Relaxed structures from a DFT study of Hf(HF)NF adsorbed on Hf/N-terminated HfN(100)

They can include metastable forms and reference structures, such as a clean host or a free molecule. Learned potentials proposed many of the starting structures, and made any amorphous part.

A slab (F2HHf41N41), relaxed in rev-vdW-DF2 with the first 40 atoms held:
85
Lattice="10.1277 0 0 0 10.1277 0 0 0 25" pbc="T T F"
N 0.01 0 6
Hf 5.074 0 6
N 3.048 1.013 6
Hf 8.112 1.013 6
Hf 1.023 2.026 6
N 6.087 2.026 6
Hf 4.061 3.038 6
N 9.125 3.038 6
N 2.035 4.051 6
Hf 7.099 4.051 6
Hf 0.01 5.064 6
N 5.074 5.064 6
Hf 3.048 6.077 6
N 8.112 6.077 6
N 1.023 7.089 6
Hf 6.087 7.089 6
N 4.061 8.102 6
Hf 9.125 8.102 6
Hf 2.035 9.115 6
N 7.099 9.115 6
Hf 0.01 0 8.265
N 5.074 0 8.265
Hf 3.048 1.013 8.265
N 8.112 1.013 8.265
N 1.023 2.026 8.265
Hf 6.087 2.026 8.265
N 4.061 3.038 8.265
Hf 9.125 3.038 8.265
Hf 2.035 4.051 8.265
N 7.099 4.051 8.265
N 0.01 5.064 8.265
Hf 5.074 5.064 8.265
N 3.048 6.077 8.265
Hf 8.112 6.077 8.265
Hf 1.023 7.089 8.265
N 6.087 7.089 8.265
Hf 4.061 8.102 8.265
N 9.125 8.102 8.265
N 2.035 9.115 8.265
Hf 7.099 9.115 8.265
Hf 8.134 1 10.509
Hf 1.023 1.988 10.522
Hf 4.044 3.022 10.529
Hf 7.098 4.049 10.508
Hf 0.023 5.081 10.527
N 5.068 5.061 10.544
Hf 3.034 6.104 10.525
Hf 6.075 7.098 10.517
Hf 9.161 8.124 10.518
Hf 5.044 10.123 10.523
N 0.014 -0.001 10.587
N 3.039 1.008 10.568
N 6.093 2.02 10.561
N 9.127 3.04 10.56
N 2.034 4.048 10.564
N 8.11 6.085 10.558
N 1.024 7.098 10.568
N 4.052 8.106 10.576
Hf 2.025 9.121 10.612
N 7.101 9.115 10.553
Hf 6.092 2.036 12.701
Hf 9.117 3.07 12.701
Hf 2.037 4.058 12.707
Hf 5.074 5.046 12.693
Hf 8.089 6.071 12.698
Hf 7.087 9.111 12.688
N 5.09 0.012 12.804
N 8.081 1.031 12.803
Hf 3.087 1.083 12.807
N 1.01 2.062 12.76
N 7.096 4.047 12.844
N 3.055 6.063 12.807
Hf 0.987 7.018 12.806
N 6.111 7.077 12.828
Hf 4.143 8.053 12.807
N 9.089 8.087 12.757
N 4.06 3.053 12.869
N 0 5.053 12.863
N 2.053 9.105 12.861
Hf 10.056 0.044 13.068
F 4.171 8.045 14.979
Hf 1.977 9.143 14.99
N 0.281 9.993 14.989
H 3.751 8.249 16.351
F 3.033 8.607 16.95

A slab (F2HHf41N41), relaxed in rev-vdW-DF2 with the first 40 atoms held:
85
Lattice="10.1277 0 0 0 10.1277 0 0 0 25" pbc="T T F"
N 0.01 0 6
Hf 5.074 0 6
N 3.048 1.013 6
Hf 8.112 1.013 6
Hf 1.023 2.026 6
N 6.087 2.026 6
Hf 4.061 3.038 6
N 9.125 3.038 6
N 2.035 4.051 6
Hf 7.099 4.051 6
Hf 0.01 5.064 6
N 5.074 5.064 6
Hf 3.048 6.077 6
N 8.112 6.077 6
N 1.023 7.089 6
Hf 6.087 7.089 6
N 4.061 8.102 6
Hf 9.125 8.102 6
Hf 2.035 9.115 6
N 7.099 9.115 6
Hf 0.01 0 8.265
N 5.074 0 8.265
Hf 3.048 1.013 8.265
N 8.112 1.013 8.265
N 1.023 2.026 8.265
Hf 6.087 2.026 8.265
N 4.061 3.038 8.265
Hf 9.125 3.038 8.265
Hf 2.035 4.051 8.265
N 7.099 4.051 8.265
N 0.01 5.064 8.265
Hf 5.074 5.064 8.265
N 3.048 6.077 8.265
Hf 8.112 6.077 8.265
Hf 1.023 7.089 8.265
N 6.087 7.089 8.265
Hf 4.061 8.102 8.265
N 9.125 8.102 8.265
N 2.035 9.115 8.265
Hf 7.099 9.115 8.265
N 0.007 0.005 10.544
Hf 5.069 0.029 10.523
Hf 8.096 1.03 10.529
Hf 1.05 2.039 10.525
Hf 7.062 4.051 10.522
Hf 0.027 5.051 10.527
Hf 3.07 6.04 10.518
Hf 6.073 7.068 10.509
Hf 9.123 8.104 10.508
Hf 2.044 9.126 10.517
N 3.053 1.022 10.576
N 6.082 2.034 10.569
Hf 4.067 3.049 10.612
N 9.121 3.04 10.564
N 2.045 4.05 10.568
N 5.073 5.059 10.587
N 8.114 6.074 10.56
N 1.031 7.091 10.558
N 4.061 8.1 10.553
N 7.094 9.109 10.561
Hf 10.12 0 12.693
Hf 9.132 3.037 12.707
Hf 8.144 6.084 12.701
Hf 1.017 7.113 12.698
Hf 4.057 8.114 12.688
Hf 7.11 9.109 12.701
Hf 3 0.93 12.807
N 1.009 2.018 12.807
Hf 6.157 1.987 12.806
Hf 1.964 4.087 12.806
N 7.136 4.064 12.76
N 3.033 6.112 12.757
N 6.105 7.121 12.803
N 9.121 8.106 12.844
N 2.023 9.091 12.828
N 5.086 10.111 12.804
N 8.127 1.014 12.869
N 4.051 3.02 12.861
N -0.001 5.074 12.863
Hf 5.118 5.145 13.068
F 2.993 0.901 14.979
Hf 4.09 3.096 14.989
N 4.937 4.793 14.989
H 3.207 1.317 16.353
F 3.565 2.035 16.95

A slab (F2HHf41N41), relaxed in rev-vdW-DF2 with the first 40 atoms held:
85
Lattice="10.1277 0 0 0 10.1277 0 0 0 25" pbc="T T F"
N 0.01 0 6
Hf 5.074 0 6
N 3.048 1.013 6
Hf 8.112 1.013 6
Hf 1.023 2.026 6
N 6.087 2.026 6
Hf 4.061 3.038 6
N 9.125 3.038 6
N 2.035 4.051 6
Hf 7.099 4.051 6
Hf 0.01 5.064 6
N 5.074 5.064 6
Hf 3.048 6.077 6
N 8.112 6.077 6
N 1.023 7.089 6
Hf 6.087 7.089 6
N 4.061 8.102 6
Hf 9.125 8.102 6
Hf 2.035 9.115 6
N 7.099 9.115 6
Hf 0.01 0 8.265
N 5.074 0 8.265
Hf 3.048 1.013 8.265
N 8.112 1.013 8.265
N 1.023 2.026 8.265
Hf 6.087 2.026 8.265
N 4.061 3.038 8.265
Hf 9.125 3.038 8.265
Hf 2.035 4.051 8.265
N 7.099 4.051 8.265
N 0.01 5.064 8.265
Hf 5.074 5.064 8.265
N 3.048 6.077 8.265
Hf 8.112 6.077 8.265
Hf 1.023 7.089 8.265
N 6.087 7.089 8.265
Hf 4.061 8.102 8.265
N 9.125 8.102 8.265
N 2.035 9.115 8.265
Hf 7.099 9.115 8.265
Hf 5.086 0.016 10.523
Hf 8.104 1.053 10.521
Hf 0.995 2.039 10.51
Hf 4.082 3.039 10.514
Hf 10.107 5.045 10.523
Hf 3.054 6.067 10.529
Hf 6.095 7.064 10.525
Hf 9.115 8.09 10.522
Hf 2.038 9.109 10.51
N 3.038 1.015 10.558
N 6.091 2.034 10.585
N 9.128 3.036 10.584
N 2.029 4.046 10.555
Hf 7.116 4.042 10.624
N 5.086 5.055 10.578
N 8.113 6.077 10.562
N 1.02 7.081 10.552
N 4.068 8.102 10.552
N 7.101 9.123 10.56
N 0.007 10.126 10.557
Hf 3.035 1.002 12.701
Hf 2.041 4.051 12.696
Hf 1.047 7.09 12.695
Hf 4.061 8.109 12.705
Hf 7.091 9.123 12.699
Hf 0.015 10.097 12.695
N 8.118 0.974 12.757
N 1.042 2.003 12.804
Hf 6.013 1.99 12.83
N 4.019 3.022 12.787
N 0.025 5.074 12.78
Hf 4.988 5.068 12.768
Hf 8.13 6.158 12.793
N 6.074 7.099 12.813
N 9.13 8.117 12.832
N 2.037 9.114 12.847
N 7.128 4.082 12.895
N 3.029 6.075 12.866
N 5.064 10.115 12.857
Hf 9.186 2.976 13.021
N 8.816 3.05 14.996
Hf 7.197 3.977 15.03
F 7.945 6.061 14.995
H 7.406 5.923 16.567
F 6.982 5.197 17.048

A slab (F2HHf41N41), relaxed in rev-vdW-DF2 with the first 40 atoms held:
85
Lattice="10.1277 0 0 0 10.1277 0 0 0 25" pbc="T T F"
N 0.01 0 6
Hf 5.074 0 6
N 3.048 1.013 6
Hf 8.112 1.013 6
Hf 1.023 2.026 6
N 6.087 2.026 6
Hf 4.061 3.038 6
N 9.125 3.038 6
N 2.035 4.051 6
Hf 7.099 4.051 6
Hf 0.01 5.064 6
N 5.074 5.064 6
Hf 3.048 6.077 6
N 8.112 6.077 6
N 1.023 7.089 6
Hf 6.087 7.089 6
N 4.061 8.102 6
Hf 9.125 8.102 6
Hf 2.035 9.115 6
N 7.099 9.115 6
Hf 0.01 0 8.265
N 5.074 0 8.265
Hf 3.048 1.013 8.265
N 8.112 1.013 8.265
N 1.023 2.026 8.265
Hf 6.087 2.026 8.265
N 4.061 3.038 8.265
Hf 9.125 3.038 8.265
Hf 2.035 4.051 8.265
N 7.099 4.051 8.265
N 0.01 5.064 8.265
Hf 5.074 5.064 8.265
N 3.048 6.077 8.265
Hf 8.112 6.077 8.265
Hf 1.023 7.089 8.265
N 6.087 7.089 8.265
Hf 4.061 8.102 8.265
N 9.125 8.102 8.265
N 2.035 9.115 8.265
Hf 7.099 9.115 8.265
Hf 5.043 0.021 10.515
Hf 8.111 1.012 10.524
Hf 1.065 2.022 10.529
N 2.033 4.048 10.524
Hf 7.077 4.054 10.517
Hf 0.027 5.051 10.529
Hf 3.052 6.053 10.536
N 8.113 6.072 10.545
Hf 6.077 7.082 10.522
Hf 9.129 8.1 10.515
Hf 2.053 9.144 10.524
N 0.015 0.002 10.561
N 3.052 1.016 10.583
N 6.079 2.028 10.563
Hf 4.032 3.031 10.572
N 9.127 3.035 10.565
N 5.069 5.056 10.586
N 1.03 7.099 10.566
N 4.059 8.102 10.562
N 7.09 9.114 10.561
Hf 6.123 2.003 12.711
Hf 9.11 3.038 12.703
Hf 8.124 6.077 12.696
Hf 1.014 7.092 12.706
Hf 4.067 8.091 12.705
Hf 7.108 9.103 12.701
Hf 10.125 10.126 12.707
N 1.006 2.004 12.775
N 7.111 4.043 12.802
Hf 1.97 4.079 12.762
Hf 5.109 5.091 12.823
N 10.111 5.069 12.842
N 3.049 6.095 12.828
N 6.09 7.095 12.844
N 9.13 8.1 12.847
N 2.031 9.106 12.82
N 5.087 10.105 12.77
N 8.115 1.008 12.852
N 4.057 3.067 12.861
Hf 3.077 0.986 13.15
H 1.991 3.984 14.777
F 5.191 4.622 14.948
N 3.398 1.321 15.054
Hf 3.652 3.203 15.328
F 3.437 3.593 17.202
